When an O atom (bonded to 1 In and 2 Ga; 2.99 Å from the defect) at an O vacancy (charge 0; the missing O was bonded to 4 In; nearest metals In at 1.8 Å, In at 2.2 Å, In at 2.3 Å, In at 2.4 Å and Ga at 3.6 Å) in amorphous indium-gallium oxide (3:1 In:Ga) is calculated with LAK on r²SCAN geometries (remark: such values missed their lab check; a learned potential made the glass), the ¹⁷O NMR quadrupolar coupling parameter C_Q is 5.73 MHz.
We ran PBE0-D3(BJ)//ωB97X-D3(BJ) on the removal of one iodine atom from an isolated TaOI2 molecule to leave TaOI (remark: not checked against measurements; includes a large, rough spin-orbit shift; a ground state's spin is unsure) and found that its bond dissociation energy (BDE) at 0 K is 3.77 eV.
When breakdown of Ir(CH2CHCH2)2(CH2CCH2) already adsorbed on iridium (211) into Ir(CH2CHCH2)2* and CH2CCH2* is calculated with optB88-vdW//rev-vdW-DF2 (remark: the same calculation in rev-vdW-DF2 missed its lab check), the E_a from the adsorbed reactant is 0.09 eV.
When the C_Si-Ga_Si associate in α-quartz silica (P3221, No. 154) (charge -1, C1 symmetry) is calculated with HSE06 at r²SCAN's lattice, the defect bond length d_C-O (shortest) is 1.327 Å.
When the gas-phase ion-pair formation e⁻ + Si(NEt2) → Si⁻ + NEt2⁺ (rearranged) + e⁻ is calculated with CCSD(T)//ωB97X-D3(BJ) (remark: not checked against measurements), the thermodynamic energy threshold E_thr at 0 K is 7.61 eV.
When the Fe_i defect in monoclinic hafnium oxide (P21/c, No. 14) is calculated with HSE06 hybrid DFT (remark: a lower state may be missing; less sure for a partly filled d or f shell; a charge may not be stable; the host's gap may be too narrow; this method missed its lab check), the (−/2−) thermodynamic transition level above the valence band edge is 5.67 eV and the (−/2−) thermodynamic transition level below the conduction band edge is 0.01 eV.
We ran r²SCAN+rVV10 on polar orthorhombic (Pca21) Hf0.5Zr0.5O2 with Si on 6.25% of the cation sites ((111) film at 0% biaxial strain, one quasi-random Hf15Zr15Si2O64 cell, uniform polarization reversal with the polar and spacer layers swapping roles) and found that its mean anion displacement relative to the cations is 0.443 Å and its effective charge of an anion over its travel is -1.95 e.
When a Ga atom (bonded to 4 O; 3.79 Å from the defect) at interstitial H (charge -1; as H on metal; nearest metals In at 1.8 Å, In at 2.0 Å, Ga at 2.1 Å, In at 2.6 Å and In at 3.5 Å) in amorphous In-Ga-Zn-O (In:Ga:Zn = 4:2:3) is calculated with LAK on r²SCAN geometries (remark: such values missed their lab check; a learned potential made the glass; usually not the lowest form at this charge; the sign means little, as η is near 1), the gallium-71 quadrupolar coupling C_Q is -11.1 MHz.
When ZrO2 (polar orthorhombic Pca2₁) doped with Gd on 6.25% of the cation sublattice and charge-balanced by vacancies on 1.56% of O sites ((001) film at +2% biaxial strain, one quasi-random Zr30Gd2O63 cell, single domain, axis 1 the long one and 3 along the polarization as counted from fluorite) is calculated with r²SCAN+rVV10, the clamped-ion contribution to the piezoelectric constant e33 is 0.56 C/m², the piezoelectric tensor component e33, internal-displacement contribution is -2.46 C/m² and the clamped-ion C33 is 399 GPa.
When the reaction Hf(NMe2)4 → Hf(NMe2)3* + NMe2* (Hf(NMe2)4 = tetrakis(dimethylamido)hafnium) at a full inhibitor layer of methanethiol (bound by MeSH → CH3S* + ½ H2; 6.1 per nm²), less one molecule per cell, on pristine Cu(111) (1.48 nm² cell, gas at 10 Pa) is calculated with transition-state theory on rev-vdW-DF2//r²SCAN+rVV10 (remark: not checked against measurements; the inhibitors move aside, over an unknown barrier; with estimated vibrations), the log10 of the rate constant from the adsorbed state in s⁻¹ at 250 °C is 6.4.
When MoO(NH)Cl on Mo/N-terminated β-Mo2N(001) is calculated with rev-vdW-DF2 (remark: this method missed its lab check), the formation energy (reference states: Mo(s), HCl(g), NH3(g), H2O(g), H2(g)) is -2.92 eV.
When the reaction Rh(CH2CHCH2)(CO)2(g) + 3 (CH3)2NNH2(g) → Rh(s) + 3 CH3NCH2(g) + 3 HCN(g) + 2 CO(g) + 11/2 H2(g) is calculated with r²SCAN+rVV10//rev-vdW-DF2 (remark: this method missed its lab check, putting depositions too far uphill), the reaction energy (electronic) is 7.50 eV, the reaction free energy ΔG(T = 200 °C, p_i = 1 bar for each gas) is -0.49 eV, the reaction free energy ΔG(T = 300 °C, p_i = 1 bar for each gas) is -1.81 eV and the reaction free energy ΔG(T = 400 °C, p_i = 1 bar for each gas) is -3.15 eV.